Simulation summary

When Zn2PbO3 (Immm, orthorhombic) (at p = 5 GPa) is calculated with HSE06+BSE, the binding energy of the first direct exciton is 0.321 eV, the energy of the first bright exciton is 2.639 eV and the 589 nm refractive index with excitonic contributions included is 2.776.

We ran G0W0+BSE on C4H9NO2S (P-1) and found that its binding energy of the first direct exciton is 2.664 eV, its energy of the first bright exciton is 6.339 eV and its 589 nm refractive index with excitonic contributions included is 1.661.

In experiments on unstrained SiO2 (α-quartz, P3121), the exciton binding energy is 0.6 eV (single crystal, approximate, absorption edge minus first exciton peak) and the refractive index is 1.5442 (at 589.2 nm). When SiO2 (P6322) (-2.4% uniaxial strain along [0001], other dimensions held) is calculated with HSE06+BSE, the binding energy of the first direct exciton is 1.301 eV and the 589 nm refractive index with excitonic contributions included is 1.507.

In experiments on Ar (Fm-3m), the exciton binding energy is 2.1 eV (solid, Frenkel exciton, gap minus lowest exciton energy) and the refractive index is 1.291 (solid, at 589 nm, 20 K). We ran HSE06+BSE on fcc Ar (Fm-3m, cubic) and found that its binding energy of the first direct exciton is 2.546 eV, its energy of the first bright exciton is 7.600 eV and its 589 nm refractive index with excitonic contributions included is 1.388.

We ran HSE06+BSE on HfCdF6 (R-3, rhombohedral) and found that its binding energy of the first direct exciton is 2.341 eV, its energy of the first bright exciton is 6.803 eV and its 589 nm refractive index with excitonic contributions included is 1.509.

We ran G0W0+BSE on ScCl3 (P21/c, monoclinic) (at p = 8 GPa) and found that its binding energy of the first direct exciton is 0.681 eV, its energy of the first bright exciton is 4.467 eV and its 589 nm refractive index with excitonic contributions included is 2.240.

When CaTiN2O8 (P-3) is calculated with HSE06+BSE, the binding energy of the first direct exciton is 0.949 eV, the energy of the first bright exciton is 2.839 eV and the 589 nm refractive index with excitonic contributions included is 2.233.

When SrN6 (P21/m, monoclinic) (uniaxially strained by +1% along [100]) is calculated with HSE06+BSE, the binding energy of the first direct exciton is 2.512 eV, the R at 589 nm is 8.436 % and the refractive index at 589 nm is 1.819.